Computed values

revTPSS predicts that CuPS (Pmn2_1) has a calculated energy band gap of 0.00 eV.
r2SCANh gives NbRhSn (F-43m) a calculated energy band gap of 1.35 eV.
DD-r2SCANH predicts that CsGaSe4Zn2 (I222) has a calculated energy band gap of 3.45 eV.
r2SCAN predicts that ordered Ta0.2Nb0.8 (R-3m) (keeping the TaMo4 lattice) has a calculated energy band gap of 0.00 eV.
HSE06 predicts that YScIn2N4 (R3m) (-1% uniaxial strain along [0001]) has a calculated energy band gap of 2.26 eV.
HISS predicts that Au4HfMn (C2/m) has a calculated energy band gap of 0.00 eV.
LDA predicts that Ca4TaNbN6 (C2) has a calculated energy band gap of 1.02 eV.
RS-DDH predicts that AuLuOS (Cmme) (keeping the LaAuOS lattice) has a calculated energy band gap of 1.20 eV.
WC gives C2N3Zr5 (P-6m2) a calculated energy band gap of 0.00 eV.
rMS-RPBEl gives MoTa3 (P2/m) a calculated energy band gap of 0.00 eV.
r2SCAN+SOC gives Al2In2NP3 (Pmm2) (uniaxial ε_[010] = +3%, ε⊥ = 0) a calculated energy band gap of 0.39 eV.
PBE0 gives smithsonite (CO3Zn) a calculated energy band gap of 6.59 eV.
r2SCAN predicts that ordered CuHgScTe0.5S2.5 (P1) has a calculated energy band gap of 0.85 eV.
HSE06 gives La2Se3 (Pnma) a calculated energy band gap of 1.32 eV. In experiments on La2Se3 (I-43d), the band gap is 2.3 eV.
HSE06 gives HfIn2Zn (I-4m2) a calculated energy band gap of 0.00 eV.
HSE06+D3(BJ) predicts that Po3Se8Te (P2/m) has a calculated energy band gap of 0.73 eV.
HSE06 predicts that Cu2O4ScY (P-3m1) has a calculated energy band gap of 3.77 eV.
HSE06 gives In2TeS (Pmn21) a calculated energy band gap of 1.19 eV.
r2SCAN predicts that CsNa2Bi (R-3m) has a calculated energy band gap of 0.36 eV.
LDA predicts that CoCN2 (P63/mmc) (-3% biaxial strain in the (0001) plane) has a calculated energy band gap of 0.00 eV.
vdW-DF3-opt2 predicts that AgCaNaS4Sn (I-4) has a calculated energy band gap of 1.45 eV.
vdW-DF-cx predicts that AgCaF4 (I4/mcm) has a calculated energy band gap of 0.00 eV.
HISS predicts that K3SSc3Se2Te3 (Cm) (+0.8% [100] uniaxial strain) has a calculated energy band gap of 1.98 eV.
r2SCAN+SOC gives BAl4As4Sb (I-4m2) (+4.5% shear strain between [100] and [001]) a calculated energy band gap of 0.47 eV.